Calculated properties

DFT (r2SCAN) gives an In atom (with a share of the trapped electrons; neighbours O at 2.05, 2.08, 2.27, 2.33 and 2.59 Å; nearest metal In at 2.82 Å; 3.59 Å from the defect) at interstitial H (charge -1; as a hydroxyl; nearest metals Zn at 2.2 Å, In at 2.5 Å, In at 2.7 Å, Ga at 3.3 Å and Ga at 3.3 Å) in amorphous multicomponent oxide with In, Ga and Zn cations in a mole ratio of 3:1:2 (remark: not checked against measurements; a learned potential made the glass; the structure isn't a minimum in HSE06; it may ionize in a larger cell; metals trap two of the electrons, and in HSE06 such forms are almost never as stable as charge +1; includes a lasting rearrangement of the glass; without the cell's charged background, about 0.2 eV higher per unit of positive charge; with the core hole its sign may differ) a ΔEB(In 1s, initial state) with respect to the pristine-film In average of 0.32 eV and a ΔEB(In 1s, initial state) with respect to the same site in the defect-free cell of 0.69 eV.
DFT (r2SCAN) gives a Ga atom (bonded to 4 O at 1.83 to 1.88 Å) in amorphous In-Ga-Zn oxide (In:Ga:Zn = 5:1:3) (defect-free, quenched sample 3) (remark: such values missed their lab check; a learned potential made the glass) a ⁷¹Ga QCC (C_Q) of 6.1 MHz and an asymmetry parameter η of the electric field gradient tensor of 0.43.